Calculated properties

| compound | space group | method | DOS(EF) [per eV per atom] |
|---|---|---|---|
| Zr4AgN2 | Cmcm, no. 63 | r²SCAN | 0.35 |
| TiNbSb | I4/mmm, no. 139 | r²SCAN | 0.60 |
| Ca2Pt3AlGe4 | P-4m2, no. 115 | r²SCAN | 0.39 |
| Ca6CuGa5 | Cmmm, no. 65 | r²SCAN | 0.56 |
| CaRh4In | F-43m, no. 216 | r²SCAN | 0.72 |
| LaPdZn | Pnma, no. 62 | r²SCAN | 0.75 |
| Sc4NiIr2 | R-3m, no. 166 | r²SCAN | 0.51 |
| AgGa | R-3m, no. 166 | r²SCAN | 0.26 |
| NbNi6Zn5 | P2/m, no. 10 | r²SCAN | 0.44 |
| Sr2MgIn3 | Cm, no. 8 | r²SCAN | 0.36 |
| Sr2Zn4SnSi3 | P-4m2, no. 115 | r²SCAN | 0.16 |
| YPdAs2 | P4/nmm | r²SCAN | 0.73 |
| Ca2Cu2In | C2/c, no. 15 | r²SCAN | 0.60 |
| La3CuAu | Cmcm, no. 63 | r²SCAN | 0.86 |
| Ba4Bi3CuO12 | I4/mmm, no. 139 | r2SCAN+U | 0.060 |
| Pt2RhSn | P4/mmm, no. 123 | r²SCAN | 0.65 |